r²SCAN predicts that a Zn atom (bonded to 4 O; 2.78 Å from the defect) at an O vacancy holding two H (charge 0; as two H on metals; the missing O was bonded to 2 In, 1 Ga and 1 Zn; nearest metals Ga at 1.7 Å, Zn at 2.0 Å, In at 2.2 Å, In at 2.6 Å and Zn at 3.3 Å) in a-InGaZnO₄ obtained at a quenching rate of 3 K ps⁻¹ (remark: not checked against measurements; a learned potential made the glass; with the core hole its sign may differ) has an initial-state Zn 1s binding-energy shift (relative to its element's mean in the defect-free film) of 0.23 eV and an initial-state Zn 1s binding-energy shift (relative to the same atom without the defect) of 0.13 eV.
r²SCAN predicts that a Zn atom (bonded to 4 O; 3.93 Å from the defect) at an O vacancy holding one H (charge -1; as H on metal; the missing O was bonded to 1 In and 3 Zn; nearest metals In at 1.4 Å, Zn at 1.8 Å, Zn at 2.1 Å, Zn at 2.7 Å and Zn at 3.3 Å) in amorphous In-Zn oxide (In:Zn = 1:3) (remark: not checked against measurements; a learned potential made the glass; it may ionize in a larger cell; metals trap two of the electrons, and in HSE06 such forms are almost never as stable as charge +1; without the cell's charged background, about 0.2 eV higher per unit of positive charge; with the core hole its sign may differ) has an initial-state Zn 1s binding-energy shift (relative to its element's mean in the defect-free film) of 0.06 eV and an initial-state Zn 1s binding-energy shift (relative to the same atom without the defect) of -0.11 eV.
r²SCAN gives a Zn atom (bonded to 4 O; 3.80 Å from the defect) at interstitial H (charge -1; as a hydroxyl; nearest metals Zn at 2.3 Å, In at 2.4 Å, In at 2.7 Å, In at 2.8 Å and In at 3.0 Å) in amorphous phase of In-Ga-Zn-O with 3:1:2 cation stoichiometry (remark: not checked against measurements; a learned potential made the glass; metals trap two of the electrons, and in HSE06 such forms are almost never as stable as charge +1; includes a lasting rearrangement of the glass; without the cell's charged background, about 0.2 eV higher per unit of positive charge; with the core hole its sign may differ) an initial-state Zn 1s binding-energy shift (relative to its element's mean in the defect-free film) of 0.10 eV and an initial-state Zn 1s binding-energy shift (relative to the same atom without the defect) of -0.01 eV.
r²SCAN gives a Zn atom (bonded to 4 O; 3.26 Å from the defect) at an O vacancy (charge 0; the missing O was bonded to 3 In and 1 Zn; nearest metals In at 1.7 Å, In at 2.1 Å, Zn at 2.3 Å, In at 2.4 Å and Zn at 3.3 Å) in amorphous In-Ga-Zn oxide (In:Ga:Zn = 4:1:1) (remark: not checked against measurements; a learned potential made the glass; it may ionize in a larger cell; with the core hole its sign may differ) an initial-state Zn 1s binding-energy shift (relative to its element's mean in the defect-free film) of 0.03 eV and an initial-state Zn 1s binding-energy shift (relative to the same atom without the defect) of 0.09 eV.
r²SCAN predicts that a Zn atom (bonded to 4 O; 3.99 Å from the defect) at interstitial H (charge -1; as a hydroxyl; nearest metals Ga at 2.4 Å, Ga at 2.5 Å, Zn at 2.6 Å, Zn at 2.7 Å and In at 2.8 Å) in amorphous In-Ga-Zn oxide (In:Ga:Zn = 1:3:2) (remark: not checked against measurements; a learned potential made the glass; metals trap two of the electrons, and in HSE06 such forms are almost never as stable as charge +1; without the cell's charged background, about 0.2 eV higher per unit of positive charge; with the core hole its sign may differ) has an initial-state Zn 1s binding-energy shift (relative to its element's mean in the defect-free film) of -0.14 eV and an initial-state Zn 1s binding-energy shift (relative to the same atom without the defect) of -0.11 eV.
r²SCAN gives a Zn atom (bonded to 4 O; 3.72 Å from the defect) at interstitial H (charge -1; as H on metal; nearest metals Ga at 1.6 Å, Zn at 2.1 Å, In at 2.7 Å, Zn at 3.2 Å and Ga at 3.3 Å) in amorphous In-Ga-Zn oxide (In:Ga:Zn = 1:3:6) (remark: not checked against measurements; a learned potential made the glass; usually not the lowest form at this charge; includes a lasting rearrangement of the glass; without the cell's charged background, about 0.2 eV higher per unit of positive charge; with the core hole its sign may differ) an initial-state Zn 1s binding-energy shift (relative to its element's mean in the defect-free film) of -0.04 eV and an initial-state Zn 1s binding-energy shift (relative to the same atom without the defect) of 0.05 eV.
r²SCAN predicts that a Zn atom (bonded to 4 O; 3.21 Å from the defect) at interstitial H (charge -1; as a hydroxyl; nearest metals Zn at 2.3 Å, Zn at 2.3 Å, Zn at 2.6 Å, Zn at 2.7 Å and Zn at 2.9 Å) in amorphous ternary oxide containing indium and zinc in a mole ratio of 1 to 5 (remark: not checked against measurements; a learned potential made the glass; it may ionize in a larger cell; metals trap two of the electrons, and in HSE06 such forms are almost never as stable as charge +1; without the cell's charged background, about 0.2 eV higher per unit of positive charge; with the core hole its sign may differ) has an initial-state Zn 1s binding-energy shift (relative to its element's mean in the defect-free film) of -0.07 eV and an initial-state Zn 1s binding-energy shift (relative to the same atom without the defect) of -0.02 eV.
r²SCAN gives a Zn atom (bonded to 4 O; 2.86 Å from the defect) at interstitial H (charge +1; as a hydroxyl; nearest metals Ga at 2.3 Å, Zn at 2.6 Å, Ga at 2.7 Å, Zn at 2.9 Å and Zn at 3.1 Å) in amorphous ternary oxide containing gallium and zinc in a mole ratio of 1 to 5 (remark: not checked against measurements; a learned potential made the glass; without the cell's charged background, about 0.2 eV higher per unit of positive charge; with the core hole its sign may differ) an initial-state Zn 1s binding-energy shift (relative to its element's mean in the defect-free film) of -0.51 eV and an initial-state Zn 1s binding-energy shift (relative to the same atom without the defect) of 0.04 eV.
r²SCAN predicts that a Zn atom (bonded to 4 O; 3.99 Å from the defect) at interstitial H (charge +1; as a hydroxyl; nearest metals Ga at 2.4 Å, In at 2.7 Å, Ga at 2.8 Å, In at 2.8 Å and In at 2.8 Å) in amorphous In-Ga-Zn oxide (In:Ga:Zn = 4:2:3) (remark: not checked against measurements; a learned potential made the glass; without the cell's charged background, about 0.2 eV higher per unit of positive charge; with the core hole its sign may differ) has an initial-state Zn 1s binding-energy shift (relative to its element's mean in the defect-free film) of 0.10 eV and an initial-state Zn 1s binding-energy shift (relative to the same atom without the defect) of -0.09 eV.
r²SCAN predicts that a Zn atom (bonded to 4 O; 2.85 Å from the defect) at interstitial H (charge +1; as a hydroxyl; nearest metals Zn at 2.5 Å, Zn at 2.6 Å, In at 2.8 Å, Zn at 2.8 Å and Zn at 2.9 Å) in amorphous phase of In-Ga-Zn-O with 1:1:2 cation stoichiometry (remark: not checked against measurements; a learned potential made the glass; without the cell's charged background, about 0.2 eV higher per unit of positive charge; with the core hole its sign may differ) has an initial-state Zn 1s binding-energy shift (relative to its element's mean in the defect-free film) of 0.04 eV and an initial-state Zn 1s binding-energy shift (relative to the same atom without the defect) of 0.07 eV.
r²SCAN predicts that a Zn atom (bonded to 4 O; to 5 O without the defect; 2.62 Å from the defect) at an O vacancy holding two H (charge +2; as one H on metal and a hydroxyl; the missing O was bonded to 3 In and 1 Zn; nearest metals In at 2.0 Å, In at 2.5 Å, In at 2.6 Å, Zn at 2.6 Å and In at 3.6 Å) in amorphous In-Ga-Zn oxide (In:Ga:Zn = 5:1:3) (remark: not checked against measurements; a learned potential made the glass; without the cell's charged background, about 0.2 eV higher per unit of positive charge; with the core hole its sign may differ) has an initial-state Zn 1s binding-energy shift (relative to its element's mean in the defect-free film) of 0.50 eV and an initial-state Zn 1s binding-energy shift (relative to the same atom without the defect) of 0.71 eV.
r²SCAN predicts that a Zn atom (neighbours O at 1.88, 1.95, 1.97 and 2.00 Å; nearest metal In at 3.03 Å) in amorphous phase of In-Ga-Zn-O with 2:1:1 cation stoichiometry (sample 4, generated by quenching, no defect introduced) (remark: not checked against measurements; a learned potential made the glass) has an initial-state Zn 1s binding-energy shift (relative to its element's mean in the defect-free film) of -0.47 eV.
r²SCAN predicts that a Zn atom (bonded to 3 O; to 4 O without the defect; 3.21 Å from the defect) at interstitial H (charge -1; as a hydroxyl; nearest metals Zn at 2.2 Å, Zn at 2.4 Å, In at 2.6 Å, In at 2.6 Å and In at 2.7 Å) in amorphous ternary oxide containing indium and zinc in a mole ratio of 1 to 1 (remark: not checked against measurements; a learned potential made the glass; metals trap two of the electrons, and in HSE06 such forms are almost never as stable as charge +1; includes a lasting rearrangement of the glass; without the cell's charged background, about 0.2 eV higher per unit of positive charge; with the core hole its sign may differ) has an initial-state Zn 1s binding-energy shift (relative to its element's mean in the defect-free film) of 0.91 eV and an initial-state Zn 1s binding-energy shift (relative to the same atom without the defect) of 0.85 eV.
r²SCAN predicts that a Zn atom (bonded to 4 O; 2.50 Å from the defect) at interstitial H (charge -1; as a hydroxyl; nearest metals In at 2.2 Å, Zn at 2.4 Å, Zn at 2.5 Å, In at 2.5 Å and In at 2.9 Å) in amorphous In-Ga-Zn oxide (In:Ga:Zn = 5:1:6) (remark: not checked against measurements; a learned potential made the glass; metals trap two of the electrons, and in HSE06 such forms are almost never as stable as charge +1; includes a lasting rearrangement of the glass; without the cell's charged background, about 0.2 eV higher per unit of positive charge; with the core hole its sign may differ) has an initial-state Zn 1s binding-energy shift (relative to its element's mean in the defect-free film) of 0.17 eV and an initial-state Zn 1s binding-energy shift (relative to the same atom without the defect) of 0.18 eV.
r²SCAN predicts that a Zn atom (bonded to 4 O; 2.60 Å from the defect) at interstitial H (charge +1; as a hydroxyl; nearest metals Ga at 2.4 Å, In at 2.5 Å, Ga at 2.5 Å, Zn at 2.6 Å and Ga at 2.9 Å) in amorphous phase of In-Ga-Zn-O with 2:2:1 cation stoichiometry (remark: not checked against measurements; a learned potential made the glass; without the cell's charged background, about 0.2 eV higher per unit of positive charge; with the core hole its sign may differ) has an initial-state Zn 1s binding-energy shift (relative to its element's mean in the defect-free film) of 0.22 eV and an initial-state Zn 1s binding-energy shift (relative to the same atom without the defect) of 0.11 eV.
r²SCAN gives a Zn atom (bonded to 4 O; 3.27 Å from the defect) at an O vacancy holding two H (charge +2; as one H on metal and a hydroxyl; the missing O was bonded to 1 Ga and 3 Zn; nearest metals Ga at 1.9 Å, Zn at 1.9 Å, Zn at 2.1 Å, Zn at 2.8 Å and Zn at 3.3 Å) in amorphous ternary oxide containing gallium and zinc in a mole ratio of 1 to 2 (remark: not checked against measurements; a learned potential made the glass; without the cell's charged background, about 0.2 eV higher per unit of positive charge; with the core hole its sign may differ) an initial-state Zn 1s binding-energy shift (relative to its element's mean in the defect-free film) of -0.30 eV and an initial-state Zn 1s binding-energy shift (relative to the same atom without the defect) of -0.05 eV.
r²SCAN predicts that a Zn atom (bonded to 4 O; 3.51 Å from the defect) at an O vacancy holding one H (charge +1; as H on metal; the missing O was bonded to 1 In, 1 Ga and 1 Zn; nearest metals Ga at 1.6 Å, Zn at 2.0 Å, In at 2.4 Å, Zn at 3.5 Å and Zn at 3.7 Å) in amorphous phase of In-Ga-Zn-O with 2:1:2 cation stoichiometry (remark: not checked against measurements; a learned potential made the glass; without the cell's charged background, about 0.2 eV higher per unit of positive charge; with the core hole its sign may differ) has an initial-state Zn 1s binding-energy shift (relative to its element's mean in the defect-free film) of 0.42 eV and an initial-state Zn 1s binding-energy shift (relative to the same atom without the defect) of 0.38 eV.
r²SCAN gives a Zn atom (bonded to 4 O; 3.75 Å from the defect) at interstitial H (charge +1; as a hydroxyl; nearest metals Zn at 2.3 Å, Ga at 2.5 Å, In at 2.7 Å, Zn at 2.8 Å and Ga at 3.0 Å) in amorphous In-Ga-Zn oxide (In:Ga:Zn = 1:2:1) (remark: not checked against measurements; a learned potential made the glass; includes a lasting rearrangement of the glass; without the cell's charged background, about 0.2 eV higher per unit of positive charge; with the core hole its sign may differ) an initial-state Zn 1s binding-energy shift (relative to its element's mean in the defect-free film) of -0.38 eV and an initial-state Zn 1s binding-energy shift (relative to the same atom without the defect) of -0.05 eV.